In₃GaTeSe₃ (space group Pmn2₁), neutral Se_Ga, 32-atom cell by DD-r²SCANH -> calculated width of the largest electronic gap close to EF 1.248 eV, calculated energy separation between the highest filled and lowest empty states 1.248 eV, net spin magnetic moment per cell 1 Bohr magnetons, highest spin magnetic moment among all atomic sites 0.442 Bohr magnetons